First-principles data

[DFT (LDA)] orthorhombic Mn₃S₂Se (space group Immm): magnetization M = 1.9 μB/atom
[PBE+D3(BJ)] rhombohedral BiSbSe₃ (space group R3m), nanosheet, 1 monolayer (remark: doubtful): ionization energy = 5.6 eV
[DFT-PBE] monoclinic GaAlAsSb (space group Cm): lattice parameter a = 15.66 Å, unit-cell parameter b = 4.217 Å, c = 7.305 Å, mass per unit volume = 4.558 g/cc, mean nearest-neighbour distance = 2.547 Å, angle between the a and c axes of the conventional cell = 117.6 deg
[DFT-PBE] lautite (CuAsS), (010) face, 3.8 Å thick layer (remark: doubtful: the gap is so narrow that the bands may be crossed or inverted): calculated minimum direct band gap = 0.059 eV
[DFT-PBE] L12 Fe₃Pt (space group Pm3̄m), (111) face, 6.5 Å thick layer: calculated band gap E_g = 0.0 eV
[DFT-PBE] hexagonal PtPdSi (space group P6̄2m), (101̄0) face, 16.8 Å thick layer: calculated band gap E_g = 0.0 eV
[PET-MAD-S 1.6+D3(BJ) (machine-learned potential)] orthorhombic In₄GaAs₅ (space group Imm2): frequency of the lowest Γ-point optical mode (negative values denote imaginary frequencies) = 45.20 cm-1
[DFT-HSE06] monoclinic YIn₃Ga₃AlN₈ (space group Pm): calculated band gap E_g = 1.7 eV
[DFT-r2SCAN] monoclinic HfZrTi₂Si₄ (space group Pm), indium-on-silicon substitution (In_Si) (site 3 of 4), 25% In doping: electronic DOS in a window of about ±0.4 eV centered on the Fermi energy = 0.468 states/eV per atom
[DFT (LDA)] Sb4S3Te3 (space group C2/m), (010) surface, 8.1 Å film: mean nearest-neighbour distance = 2.575 Å, film thickness t from the outermost nuclear positions = 7.653 Å, shortest interatomic contact = 2.419 Å
[DFT-r2SCAN] triclinic Ti₆CN₅ (space group P1̄), neutral nitrogen vacancy (V_N) (site 3 of 3), 24-atom supercell, elemental reference states: energy of formation = 3.1 eV
[DFT-PBEsol] tetragonal Hf₂V₂GeSi (space group P4mm): electronic DOS in a window of about ±0.4 eV centered on the Fermi energy = 0.464 states/eV per atom
[PBE+D3] orthorhombic GaAlN₂ (space group Pmn2₁), (100) face, 9.4 Å thick layer: CBM depth below vacuum = 3.3 eV
[DFT (LDA)] rhombohedral PdNi (space group R3̄m), (101̄0) face, 3.8 Å thick layer (remark: doubtful: it includes the strain energy of another functional's geometry): E_surf = 2.5 J/m²
[PW91] tetragonal PbBi (space group P4/mmm), (110) face, 12.5 Å thick layer (remark: doubtful: it includes the strain energy of another functional's geometry): E_surf = 0.3 J/m²
[vdW-DF-cx] monoclinic In₂SeS (space group Cm), nanosheet, 2L: hole conductivity effective mass (directional harmonic mean) = 2.398 m₀
[DFT (LDA)] orthorhombic nickel germanide, (010) face, 6.9 Å thick layer: E_surf = 1.9 J/m²
[mBJ] trigonal Ba₃SrTaNbO₉ (space group P3m1): average electron effective mass = 1.22 m₀
[PET-MAD-S 1.6 (machine-learned potential)] rhombohedral InAlAsSb (space group R3m), neutral indium vacancy (V_In), 28-atom supercell, elemental reference states: energy of formation = 1.7 eV
[DFT-PBE] cubic calcium fluoride (space group Fm3̄m), neutral fluorine vacancy (V_F), periodic cell with 24 atoms: total spin moment m_s of the cell = 1 Bohr magnetons, largest on-site spin moment = 0.031 Bohr magnetons
[DFT-PBE] Hf2N2O (space group I4/mmm), neutral N interstitial, 25-atom cell, from the pure elements (remark: doubtful: it includes the strain energy of another functional's geometry): energy of formation = 2.7 eV
[WC] orthorhombic Mo₂WAl (space group Imm2) (remark: doubtful: it includes the strain energy of another functional's geometry): mixing energy relative to Mo₃Al and W₃Al in the Immm structure = -10.45 meV/atom
[DFT-r2SCAN] trigonal BeZn₂S₂Se (space group P3m1), (112̄0) face, 3.7 Å thick layer: mean nearest-neighbour distance = 2.157 Å, film thickness t from the outermost nuclear positions = 2.543 Å, shortest interatomic contact = 2.002 Å
[SCAN] monoclinic TiV₂TaO₈ (space group Pm): electronic DOS in a window of about ±0.4 eV centered on the Fermi energy = 0.241 states/eV per atom, spin polarisation near the Fermi level = 99.90 %, largest on-site spin moment = 1.489 Bohr magnetons